Computed values

The reaction Hf(OtBu)4 → C16H35HfO4* + H* (by C-H scission; Hf(OtBu)4 = tetrakis(tert-butoxo)hafnium) at a full inhibitor layer of (dimethylamino)trimethylsilane (bound by SiMe3(NMe2) → SiC5H14N* + ½ H2; 1.9 per nm²) on bare Ru(0001) (1.57 nm² cell) was studied in r²SCAN+rVV10 (remark: not checked against measurements; the inhibitors move aside, over an unknown barrier), where its reaction energy with the products still adsorbed, referenced to the separated reactants equals -0.47 eV.

the reaction Ni(iPr-dad)2(g) + 2/3 Si3H8(g) → NiSi2(s) + iPr-dad(g) + CH3CHCH2(g) + CH2CCH2(g) + 2 HCN(g) + 14/3 H2(g) (iPr-dad: 1,4-diisopropyl-1,4-diazabutadiene) was studied in r²SCAN+rVV10//rev-vdW-DF2 (remark: this method missed its lab check, putting depositions too far uphill), where its ΔE_elec of reaction equals 5.50 eV, its free energy change of the reaction at 200 °C, 1 bar of each gas equals -1.02 eV, its free energy change of the reaction at 300 °C, 1 bar of each gas equals -2.18 eV and its free energy change of the reaction at 400 °C, 1 bar of each gas equals -3.35 eV.

Within B2GP-PLYP-D3(BJ)//ωB97X-D3(BJ), the gas-phase dissociative ionization e⁻ + WCl5(PMe3) → WCl5 + PMe3⁺ + 2 e⁻ (remark: not checked against measurements) is found to have a 0 K thermochemical limit for the reaction of 9.42 eV.

Within rev-vdW-DF2, MoI2(ads) → MoI(ads) + I(ads) on the Mo(111) surface (remark: this method missed its lab check) is found to have a barrier height from the adsorbed reactant to the transition state of 0.34 eV.

(Ca, Ti)-codoped w-AlN with Ca on 16.7% and Ti on 16.7% of cation sites (zero external stress, random alloy modelled by one Al32Ca8Ti8N48 SQS, no domain walls) was studied in r²SCAN+rVV10 (remark: not checked against measurements), where its stiffness coefficient C11 equals 289 GPa, its stiffness coefficient C12 equals 135 GPa, its stiffness coefficient C13 equals 114 GPa, its stiffness coefficient C33 equals 243 GPa and its stiffness coefficient C44 equals 85 GPa.

Within CCSD(T)//ωB97X-D3(BJ), gas-phase ligand exchange between CrO2Cl2 and BH3 to form CrH(O)2Cl and BH2Cl (remark: not checked against measurements; its basis overbinds saddles with such heavy atoms, so the barrier is probably too low) is found to have an enthalpy change at 298 K from the separated reactants to the singlet activated complex of step 2 of 2 of -40.1 kJ mol⁻¹.

Within optB86b-vdW on r²SCAN geometries, cobalt hopping between interstitial positions in zirconium diboride (ZrB2) [P6/mmm, hexagonal] (remark: not checked against measurements) is found to have an Em in the (001) plane of 1.45 eV, an Em (3D) of 1.72 eV, an energy of the true interstitial relative to the lowest-energy configuration, in which it occupies a host site of 0.93 eV and an activation energy for migration as a true interstitial, with no stop on a host atom's site of 0.53 eV.

tetragonal (P42/nmc) ZrO2 with Ce on 12.5% of the cation sites, with the dopants filling adjacent cation planes in turn, normal to the polar phase's c axis (stress-free, Zr28Ce4O64 cell) was studied in GGA-PBEsol (remark: not checked against measurements), where its mean high-frequency relative permittivity equals 5.89.

Within r²SCAN+rVV10, the reaction O-H* + Ru(EtCp)2 → O-Ru(EtCp)* + EtCpH (Ru(EtCp)2 = bis(ethylcyclopentadienyl)ruthenium) at a full inhibitor layer of acetic acid (bound by AcOH + OH* → C2H3O2* + H2O; 6.7 per nm²), less one molecule per cell, on amorphous HfO2 with 6.7 OH per nm² (1.19 nm² cell) (remark: a surface atom is drawn up, over an unknown barrier; an unconfirmed saddle; one patch of a glass that a learned potential made) is found to have a transition-state H–C distance (reacting atoms) of 1.30 Å, a transition-state Ru–O distance (reacting atoms) of 2.14 Å, a transition-state O–H distance (reacting atoms) of 1.30 Å, a shortest reacting Ru–C bond distance in the transition-state structure, of 5 of 2.17 Å and a reacting ruthenium–carbon distance at the transition state, longest of 5 of 2.99 Å.

Within rev-vdW-DF2//r²SCAN+rVV10, tBuCOOH adsorbed on amorphous SiO2 with 4.1 Si-CH3 per nm² (coverage 0.69 per nm², reacted: C6H13O2 (with CH3 from the surface, on Si)) (remark: not checked against measurements; one small patch, and a learned potential made the glass; other products may be lower) is found to have a reaction energy for chemisorption from the gas, with reaction at the surface (negative = exothermic) of -0.92 eV.

Nb on Al's site paired with one Al vacancy in Al3Nb [I4/mmm] (D022 structure) was studied in RPBE (remark: the same calculation in r2SCAN missed its lab check on diffusion in compounds; uses lower magnetic states in which it wasn't relaxed), where its defect formation energy (effective), E_f^eff, for the on-stoichiometry crystal at 300 °C equals 3.03 eV.

A C atom (in C9H24HfN3; bonded to 3 H and N; one of 3 alike) of the adsorbed product of the step Ge-H* + Hf(NEtMe)4 → Ge-Hf(NEtMe)3* + HNEtMe on (2×1)-reconstructed Ge(100) surface with each dimer atom capped by one H (coverage = 0.78/nm2) was studied in HSE06 ΔSCF on r²SCAN+rVV10 geometries (remark: not checked against measurements; the product may have lower forms), where its ΔBE(C 1s) relative to C bonded to 3 H and 1 N in Hf(NEtMe)4(g) equals -0.60 eV.

A boron–vacancy defect pair (BGa–VGa) in wurtzite gallium nitride [P6_3mc, hexagonal] (charge -3, C1 symmetry, atom: the defect's B, with 4 N as neighbours) was studied in r²SCAN (remark: the defect has a further local mode, which wasn't calculated; further local modes may be missing), where its largest wavenumber from the one-atom partial Hessian (rest of the lattice frozen) equals 768 1/cm, its single-atom vibrational frequency along the axis of intermediate stiffness with all other atoms frozen equals 571 1/cm and its ν̃_E (softest axis, all other atoms fixed) equals 532 1/cm.

gaseous AuBr2 (name: gold dibromide) was studied in binary-encounter-Bethe (BEB) theory on Hartree-Fock orbitals with an ωB97M-V threshold (remark: not checked against measurements; Hartree-Fock's electronic state may differ from DFT's), where its total electron impact ionisation cross-section at 70 eV equals 12.3 Å², its total electron impact ionisation cross-section at 100 eV equals 11.9 Å², its total electron impact ionisation cross-section at 200 eV equals 9.34 Å², its total electron impact ionisation cross-section at 500 eV equals 5.48 Å² and its total electron impact ionisation cross-section at 1000 eV equals 3.32 Å².

A pair of substitutional aluminum (replacing rhodium) and interstitial carbon atoms in rhodium metal (Rh) [Fm-3m, cubic] (supercell size: 108 sites) was studied in r²SCAN, where its Al–C distance in the lowest-energy configuration found equals 3.36 Å.

Within ωB97X-D3(BJ), gaseous AlMe2(OH2) (name: aquadimethylaluminium) is found to have an Al partial atomic charge (Hirshfeld) of 0.23 e, a Hirshfeld charge on each CH3 ligand of -0.25 e, a Hirshfeld charge on the aqua ligand of 0.26 e, a Hirshfeld Nα − Nβ for the Al atom of 0.76, a Hirshfeld spin population on each methyl ligand of 0.08 and a Hirshfeld spin population on the aqua ligand of 0.06.